Calculations on UZrPN2 in P3m1 with r2SCAN yield a heat of formation of -1.6 eV per atom.
With r2SCAN, we obtain for BaPdSb in P63/mmc a heat of formation of -1.0 eV per atom.
Calculations on Mn2FeSbO6 in R3 with PBE yield a heat of formation of -1.4 eV per atom.
With r²SCAN+rVV10, we obtain for PtBrCl in Cm a heat of formation of -0.4 eV per atom.
Calculations on LiNpO4 in Cmmm with r2SCAN yield a heat of formation of -2.6 eV per atom.
Calculations on YMgAu in P-62m with PBE yield a heat of formation of -0.7 eV per atom.
Calculations on KAgBi2O4 in C2 with r2SCAN yield a heat of formation of -1.1 eV per atom.
Calculations on Co2MnO4 in Imma with r²SCAN+U+rVV10 yield a heat of formation of -1.5 eV per atom.